Simulation summary

## gaseous InMe2(NC4H8), name: dimethyl(pyrrolidino)indium
B2GP-PLYP-D3(BJ)//ωB97X-D3(BJ) results
remark: not checked against measurements
IE_v: 7.41 eV
first adiabatic ionization energy: 6.73 eV
AEA: 0.31 eV
anion vertical detachment energy: 1.05 eV

## gaseous MoF5(NHMe), name: pentafluoro(methylamido)molybdenum
B2GP-PLYP-D3(BJ)//ωB97X-D3(BJ) results
remark: not checked against measurements
IE_v: 10.96 eV
vertical first electron affinity: 2.56 eV
AEA: 3.28 eV
anion vertical detachment energy: 3.59 eV

## gaseous ZrMe(OMe), name: methoxo(methyl)zirconium
B2GP-PLYP-D3(BJ)//ωB97X-D3(BJ) results
remark: not checked against measurements; a ground state's spin is unsure
IE_v: 6.16 eV
first adiabatic ionization energy: 5.78 eV

## gaseous BCl2(NEt2), name: dichloro(diethylamino)borane
PBE0-D3(BJ)//ωB97X-D3(BJ) results
IE_v: 9.11 eV

## gaseous InEt2Cl, name: chlorodiethylindium
CCSD(T)//ωB97X-D3(BJ) results
remark: not checked against measurements
IE_v: 9.19 eV
first adiabatic ionization energy: 8.41 eV
AEA: 0.88 eV
anion vertical detachment energy: 1.75 eV

## gaseous NbO2(OH), name: hydroxodioxoniobium
ωB97M-V//ωB97X-D3(BJ) results
remark: not checked against measurements
IE_v: 10.61 eV
first adiabatic ionization energy: 10.11 eV
vertical first electron affinity: 1.81 eV
AEA: 1.99 eV
anion vertical detachment energy: 2.14 eV

## gaseous Mo(CO)2(PMe3), name: dicarbonyl(trimethylphosphine)molybdenum
B2GP-PLYP-D3(BJ)//ωB97X-D3(BJ) results
remark: not checked against measurements
IE_v: 7.08 eV
first adiabatic ionization energy: 6.79 eV
vertical first electron affinity: 0.81 eV
AEA: 0.90 eV
anion vertical detachment energy: 0.90 eV

## gaseous TaCl2(OH), name: dichloro(hydroxo)tantalum
CCSD(T)//ωB97X-D3(BJ) results
remark: not checked against measurements; a ground state's spin is unsure
IE_v: 7.26 eV
first adiabatic ionization energy: 7.18 eV
vertical first electron affinity: 0.69 eV
AEA: 1.03 eV